{"compound": "VW2", "space_group": "I4/mmm", "method": "DFT (LDA)", "formation enthalpy [eV/atom]": -0.10}
{"compound": "trigonal Nb3VGa2C2", "space_group": "P3m1, no. 156", "method": "MACE-MPA-0 (machine-learned potential)", "formation enthalpy [eV/atom]": -0.54}
{"compound": "monoclinic Cu2CdGeSTe3", "space_group": "Cm, no. 8", "method": "PET-MAD-S 1.6 (machine-learned potential)", "formation enthalpy [eV/atom]": -0.30}
{"compound": "Np2O2IBr", "space_group": "Imma", "method": "SevenNet-l3i5 (machine-learned potential)", "remark": "doubtful: it includes the strain energy of another functional's geometry", "formation enthalpy [eV/atom]": -2.22}
{"compound": "orthorhombic ordered SrMn2Si1.5Ge0.5", "space_group": "Amm2, no. 38", "method": "optB86b-vdW", "remark": "doubtful: it includes the strain energy of another functional's geometry", "formation enthalpy [eV/atom]": -0.21}
{"compound": "tetragonal Ni3GeSe4", "space_group": "I-42m, no. 121", "method": "vdW-DF-cx", "remark": "doubtful: it includes the strain energy of another functional's geometry", "formation enthalpy [eV/atom]": -0.09}
{"compound": "orthorhombic ordered Sn0.5Ge0.5Te", "space_group": "Cmcm, no. 63", "method": "revTPSS", "remark": "doubtful: it includes the strain energy of another functional's geometry", "formation enthalpy [eV/atom]": -0.14}
{"compound": "LaB8", "space_group": "P6/mmm", "method": "MS2", "formation enthalpy [eV/atom]": 0.55}
{"compound": "tetragonal NbSe4", "space_group": "P4/mcc, no. 124", "method": "mBEEF", "remark": "doubtful: it includes the strain energy of another functional's geometry", "formation enthalpy [eV/atom]": -0.46}
{"compound": "tetragonal CuAgHgSiS4", "space_group": "I-4, no. 82", "method": "DFT (r2SCAN)", "formation enthalpy [eV/atom]": -0.46}
{"compound": "monoclinic ordered Hf0.5Ti0.5TaSe4", "space_group": "Cm, no. 8", "method": "r²SCAN+SOC", "remark": "doubtful: it includes the strain energy of another functional's geometry", "formation enthalpy [eV/atom]": -1.15}
{"compound": "tetragonal Ti2Pt2InSb", "space_group": "I-42d, no. 122", "method": "vdW-DF2", "remark": "doubtful: it includes the strain energy of another functional's geometry", "formation enthalpy [eV/atom]": -0.47}